DFT results

Crystal & Case & Method & Remark & Initial-state Zn 1s core-level binding energy shift relative to the Zn average in the defect-free film [eV] & Zn 1s binding energy shift in the initial-state approximation, relative to the same atom without the defect [eV] \\
\hline
InGaZnO$_{4}$ (amorphous, low density, 4.75 g/cm³) & Zn atom (bonded to 4 O; 3.15 Å from the defect) at an O vacancy holding one H (charge +1; as H on metal; the missing O was bonded to 1 In and 3 Zn; nearest metals Zn at 1.9 Å, In at 1.9 Å, Zn at 2.0 Å, Zn at 3.1 Å and Zn at 3.2 Å) & DFT (r2SCAN) & not checked against measurements; a learned potential made the glass; without the cell's charged background, about 0.2 eV higher per unit of positive charge; with the core hole its sign may differ & -0.15 & -0.13 \\